monoclinic HfO$_2$, Ti-on-Hf substitution (TiHf), charge -2, spin 1, about C1 symmetry, nucleus: Ti with 7 O at 2.14 to 2.34 Å, part of the defect and with the most spin
functional: r2SCAN on HSE06 geometries
integrated spin magnetization in the atom's Voronoi volume: 1.516 electrons

diamond cubic Si, Mn interstitial (Mn$_{i}$), charge +1, spin 2, about C3v symmetry, nucleus: Mn with 10 Si at 2.40 to 2.78 Å, part of the defect and with the most spin
functional: hybrid DFT (HSE06)
integrated spin magnetization in the atom's Voronoi volume: 3.756 electrons
site-projected net spin of s character (PAW sphere): 0.024 electrons
p-projected spin magnetization within the atom's PAW sphere: 0.025 electrons
integrated d spin density inside the atomic PAW sphere: 3.614 electrons

alpha-quartz SiO$_2$ [P3$_2$21, No. 154], B-on-Si substitution (BSi), charge 0, spin 1/2, about C1 symmetry, nucleus: Si with 4 O at 1.60 to 1.66 Å, 1.66 Å from the atom with the most spin
functional: DD-PBE0 on HSE06 geometries
integrated spin magnetization in the atom's Voronoi volume: -0.001 electrons

4H-SiC, P–vacancy defect pair (PC–VC), 4H polytype, charge 0, spin 1/2, on the hexagonal site of C and the quasi-cubic site of C, about Cs symmetry, nucleus: Si with 3 C at 1.90 to 1.92 Å, with the most spin, mean of 2 alike
functional: r2SCAN on HSE06 geometries
remark: this charge is never the stable one
integrated spin magnetization in the atom's Voronoi volume: 0.227 electrons

beta-Si$_3$N$_4$, Fe-on-Si substitution (FeSi), charge -2, spin 2, about Cs symmetry, nucleus: Si with 4 N at 1.66 to 1.76 Å, 3.14 Å from the atom with the most spin, mean of 2 alike
functional: DD-PBE0 on HSE06 geometries
integrated spin magnetization in the atom's Voronoi volume: 0.011 electrons